DFT results

We ran scalar-relativistic r²SCAN on an isolated neutral Rb–Sb atom pair (lowest electronic state found, the interaction energy over the bare nuclei's repulsion) (remark: not checked against measurements) and found that its screening function at an interatomic distance of 1.3 Å is 0.00361, its screening function at an interatomic distance of 1.4 Å is 0.00270, its screening function at an interatomic distance of 1.5 Å is 0.00201, its screening function at an interatomic distance of 1.6 Å is 0.00149, its screening function at an interatomic distance of 1.8 Å is 0.000815 and its screening function at an interatomic distance of 2 Å is 0.000444.
When one Sb atom on a perfect GaSe monolayer without a substrate is calculated with RPBE on r²SCAN+rVV10 geometries (remark: not checked against measurements; assumes that the spin changes freely), the penetration barrier through the sheet from the landing site is 1.00 eV.
When MeCHO adsorbed on amorphous SiO2 with 4.1 F per nm² (coverage 0.69 per nm², reacted: its O on 1 Si, 1 of its C on 1 O, inserted into a surface bond, and in the surface 1 Si-O bond opened) is calculated with ωB97M-V//r²SCAN+rVV10 (remark: not checked against measurements; one small patch, and a learned potential made the glass; the surface is metastable, as it has a lower form; other products may be lower), the energy of reactive adsorption from the gas phase, negative for exothermic adsorption is -1.11 eV.
When polar orthorhombic HfO2 (space group 29) with a cation-site Ce fraction of 6.25% ((001) film at 0% biaxial strain, one quasi-random Hf30Ce2O64 cell, uniform polarization reversal with the polar and spacer layers swapping roles) is calculated with HSE06 on r²SCAN+rVV10 geometries, the computed electronic band gap (at the transition state) is 4.24 eV.
We ran r²SCAN on polar orthorhombic ZrO2 (space group 29) with a cation-site Ge fraction of 6.25% (stress-free, one quasi-random Zr30Ge2O64 cell, single domain, axis 1 the long one and 3 along the polarization as counted from fluorite) (remark: not checked against measurements) and found that its piezoelectric tensor component d33 is -2.0 pm/V, its piezoelectric tensor component d31 is -7.3 pm/V, its piezoelectric tensor component d32 is -2.7 pm/V, its piezoelectric tensor component d15 is -8.7 pm/V, its piezoelectric tensor component d24 is 14.2 pm/V and its d33,f piezo coefficient of a clamped thin film (c-axis direction) is -4.59 pm/V.
We ran r²SCAN+rVV10 on O-deficient, Sm-doped monoclinic ZrO2 (P21/c), 18.8% of cation sites holding Sm and 4.69% of O sites empty for charge neutrality (stress-free, one quasi-random Zr26Sm6O61 cell) and found that its direction-averaged clamped-strain static permittivity is 19.5, its smallest principal value of εr^S (static) is 17.2, its middle principal static relative permittivity at fixed strain is 20.1 and its highest principal component of the static clamped-strain permittivity is 21.3.
When isolated Fe atom on a suspended pristine 1T-SnS2 monolayer is calculated with RPBE on r²SCAN+rVV10 geometries (remark: the same calculation in r2SCAN+rVV10 missed its lab check), the binding energy at the global-minimum site with respect to the free atom, positive if bound is 3.14 eV and the relative energy of the permeation transition state (reference: isolated atom) is -1.30 eV.
When a free-standing (01-12) film of 8 cation layers cut from α (corundum, R-3c) Al2O3 (indexed on a 4.8 × 4.8 × 13.0 Å cell, with 1 × (O added as a peroxide) on each face per 24 Å² cell) is calculated with r²SCAN+rVV10 (remark: not checked against measurements), the mean bond distance from surface O to its 3 nearest-neighbor cations is 1.83 angstrom, the Bader partial charge averaged over surface oxygen atoms bridging 3 cations is -1.64 e, the mean bond distance from surface O to its 4 nearest-neighbor cations is 1.92 angstrom, the Bader partial charge averaged over surface oxygen atoms bridging 4 cations is -1.68 e, the mean bond length of peroxide O bound to 1 cation (at the surface) is 1.83 Å and the mean Bader charge of peroxide O bound to 1 cation (at the surface) is -0.65 e.
When Fe_Ga in beta-gallium(III) oxide (space group C2/m) (in its lowest form at each charge) is calculated with r²SCAN (remark: the supercell may bias an open shell's anisotropy; not checked against measurements), the ∂E^f/∂ε_biax, (001) plane, tensile ε > 0, q = -1, EF = VBM is -100 meV/% and the dE^f/dε under [100] uniaxial tension, charge state -1, EF = EV is -16 meV/%.
We ran harmonic transition-state theory on RPBE//rev-vdW-DF2 on the reaction ZnBr2* → ZnBr* + Br* on Mo(110) (remark: no saddle, as the path falls straight to the products; a reactant or product has no intact minimum) and found that its log10 of the backward rate constant in site⁻¹ s⁻¹ at 300 °C and unit coverages is 8.8.
When the gas-phase reaction AlMe2Br → AlMeBr + Me is calculated with ωB97M-V//PBE0-D3(BJ) (remark: not checked against measurements), the bond dissociation enthalpy (BDE) at 298 K is 352.9 kJ mol⁻¹, the Gibbs free energy change of the reaction at 298 K and 1 bar is 308 kJ mol⁻¹, the Gibbs free energy change of the reaction at 500 K and 1 bar is 276 kJ mol⁻¹ and the Gibbs free energy change of the reaction at 700 K and 1 bar is 245 kJ mol⁻¹.
We ran r²SCAN+rVV10 on an MFM capacitor of tetragonal (P4mm) PbTiO3 (001) with its Co-terminated CoAl(001) top and bottom electrodes shorted (17 cation planes thick, ending in PbO, CsCl-type CoAl strained to fit the film, abrupt single-domain model, planes counted from the interface that the polarization points away from) (remark: not checked against measurements) and found that its Bader charge averaged over the cations in cation plane 7 is 1.43 e, its Bader charge averaged over the cations in cation plane 8 is 2.30 e, its Bader charge averaged over the cations in cation plane 9 is 1.43 e, its Bader charge averaged over the cations in cation plane 10 is 2.30 e, its Bader charge averaged over the cations in cation plane 11 is 1.43 e and its Bader charge averaged over the cations in cation plane 12 is 2.30 e.